Simulation summary

Compound & Space group & Case & Functional & Result & lab value \\
\hline
monoclinic La$_4$PdO$_7$ & C2/m, #12 & uniaxial strain ∥ [001]: -1% & hybrid DFT (HSE06) & calculated E$_g$ 2.22 eV & - \\
monoclinic SnTiBr$_6$ & C2/m, #12 & lattice fixed to that of SnZrBr$_6$ & DSH & calculated smallest valence-to-conduction band gap at the same k-point 2.294 eV & - \\
trigonal SnZn$_5$Se$_2$Te$_4$ & P3m1, #156 & - & PET-MAD-S 1.6 (machine-learned potential) & formation energy per atom -0.55 eV atom⁻¹ & - \\
trigonal Ga$_2$Bi$_2$S$_5$ & P$\bar{3}$m1, #164 & - & TM & electronic density of states near the Fermi level (within about 0.2 eV) 0.164 states/eV per atom & - \\
Mg3Cu4Ga & I4/mmm & - & hybrid DFT (HSE06) & formation energy per atom -0.14 eV atom⁻¹ & - \\
tetragonal Fe$_2$NiSn & P4/mmm, #123 & lattice fixed to that of Ir$_2$NiSn & DFT (r2SCAN) & average nearest-neighbor distance 2.720 angstrom; mean Fe-site bond distance (CN = 12) 2.746 angstrom & - \\
cubic Hf$_2$CrMn & Fm$\bar{3}$m, #225 & uniaxial strain ∥ [111]: -1% & hybrid DFT (HSE06) & total magnetic moment per atom 0.73 μ_B/atom & - \\
PbSe & Pm-3m & - & rSCAN & formation energy per atom -0.42 eV atom⁻¹ & PbSe (Fm-3m): formation enthalpy -102.9 kJ/mol (298 K) \\